Calculated properties

Formula, Space group, System, Method, Remark, Calculated energy band gap [eV]
Zn4BeS5, No. 82, -, HSE, -, 3.9
double perovskite Ba2SmSbO6, -, start: r²SCAN, GW (G0W0 from r2SCAN), 4f levels left out, 6.5
YPS, No. 62, -, HSE, -, 0.9
FePSe, No. 14, -, HSE, -, 0.9